- Co$_{3}$Fe$_{8}$Rh$_{5}$ [Pm$\bar{3}$m, cubic]: r2SCAN density 9.25 g/cm³, energy above competing phases 28 meV/atom, cohesive energy 5.12 eV/atom, states at Fermi level 0.73 per eV per atom
- CrTcSbO6 [P-421m]: r2SCAN+U density 6.20 g/cm³, energy above competing phases 14 meV/atom
- HfSrTe$_{3}$ [Pnma, orthorhombic]: r2SCAN+rVV10 density 6.81 g/cm³, energy above competing phases 56 meV/atom, cohesive energy 4.58 eV/atom, states at Fermi level 0.03 per eV per atom
- (C2H6O)(Br2) [C2/c]: r2SCAN+D4 density 2.14 g/cm³, energy above competing phases 216 meV/atom
- HKO$_{4}$S [P2$_{1}$2$_{1}$2$_{1}$, orthorhombic]: r2SCAN+rVV10 density 2.47 g/cm³, cohesive energy 4.23 eV/atom; vs measured: HKO4S (orthorhombic, Pbca): density 2322 kg/m³ (298 K)
- Mn$_{3}$NNi [P4/nmm, tetragonal]: r2SCAN+rVV10 density 6.96 g/cm³, cohesive energy 4.41 eV/atom, states at Fermi level 0.34 per eV per atom
- F$_{3}$H$_{2}$Na [Cmcm, orthorhombic]: PBE density 1.86 g/cm³, energy above competing phases 25 meV/atom
- Li2AgP [P63/mmc]: HSE06 density 4.07 g/cm³
- Cu$_{2}$I$_{3}$Rb [Cmcm, orthorhombic]: r2SCAN+rVV10 density 4.96 g/cm³, energy above competing phases 6 meV/atom, cohesive energy 2.93 eV/atom
- RbLi4Br5 [C2]: r2SCAN density 2.96 g/cm³, cohesive energy 3.12 eV/atom
- Cu2GeS3 [Cmc21]: r2SCAN density 4.48 g/cm³, energy above competing phases 16 meV/atom, cohesive energy 3.82 eV/atom; vs measured: Cu2GeS3 (α, tetragonal): density 4.46 g/cm³ (experimental)
- Al2GeO5 [C2/c]: r2SCAN density 4.76 g/cm³, cohesive energy 5.89 eV/atom